| Crystal | Case | Method | Remark | Result |
|---|---|---|---|---|
| low-cristobalite SiO$_2$(101) carrying 4.9 single (Q³) SiOH groups per 100 Å² | reaction O-InMe2* + N2O → O-InMe(OMe)* + N2 (oxidant's insertion; following O-H* + InMe3 → O-InMe2* + CH4; the grafted In is bonded to one O and one OH of the surface), 1.63 nm² surface cell | HSE06-D3(BJ)//r2SCAN+rVV10 | not checked against measurements | barrier height ΔE‡ referenced to the adsorbed reactant state 2.30 eV; ΔE$_{TS}$ (vs. separated reactants) 2.06 eV; activation barrier for the reverse reaction, starting from the adsorbed products 4.94 eV; overall E$_a$ (max. rise from any state to a later state, incl. desorption) 2.30 eV |
| (10-10) surface of β-Si$_3$N$_4$ terminated by NH$_2$ (4.5 nm⁻²) and NH (4.5 nm⁻²) | etch step (*N)3Si(NH2) + HF(g) + HF(g) → (*N)3SiF + HF(g) + NH3(g) (HF replacing NH2, with a second HF as the proton's relay), 1.32 nm² supercell | HSE06-D3(BJ)//r2SCAN+rVV10 with a ωB97M-V cluster correction | r2SCAN+rVV10 missed its lab check on barriers; a higher saddle may lie on the way; the saddle covers only a later part of the step; the saddle covers only part of the step | ΔE‡ relative to the adsorbed reactants 1.03 eV; ΔE$_{TS}$ vs. isolated reactants -0.71 eV; E$_a$,rev (from adsorbed products) 1.12 eV |